DFT (LDA) gives TaNbO5 (tantalum niobium oxide) (C2/m) a formation energy per atom of -3.2 eV atom⁻¹. revPBE+D3(BJ) predicts that HgCd5S3Se3 (Pm) has a formation energy per atom of -0.5 eV atom⁻¹. DFT-PBEsol predicts that intermetallic CoPtCu (P3m1) has a formation energy per atom of 0.0 eV atom⁻¹. DFT-PBEsol predicts that HgPb2Sn (Cm) has a formation energy per atom of 0.0 eV atom⁻¹. MACE-MPA-0+D3(BJ) (machine-learned potential) gives AlScBiLaO6 (R3) a formation energy per atom of -3.1 eV atom⁻¹. r²SCAN+SOC predicts that a sheet of Ge2SbInS5 (P3m1) (1 layer) (remark: doubtful: it includes the strain energy of another functional's geometry) has a formation energy per atom of -0.3 eV atom⁻¹. DFT-PBEsol predicts that Li2NaN3O6 (Imm2) (remark: doubtful: it includes the strain energy of another functional's geometry) has a formation energy per atom of -1.0 eV atom⁻¹. DFT-PBEsol gives Ru2Pt2NiAl5 (P4mm) (remark: doubtful: it includes the strain energy of another functional's geometry) a formation energy per atom of -0.8 eV atom⁻¹. DFT-PBEsol gives intermetallic TiNb3Ru6Al2 (P-3m1) a formation energy per atom of -0.6 eV atom⁻¹. PBE+D3 gives Na2CdCl4 (Pbam) a formation energy per atom of -1.7 eV atom⁻¹. DFT-PBEsol predicts that HfZrTi2O8 (hafnium zirconium titanium oxide) (P1) has a formation energy per atom of -3.3 eV atom⁻¹. DFT-r2SCAN gives ZnMg3Hg2Cd2Se8 (Cm) (remark: doubtful: it includes the strain energy of another functional's geometry) a formation energy per atom of -0.9 eV atom⁻¹.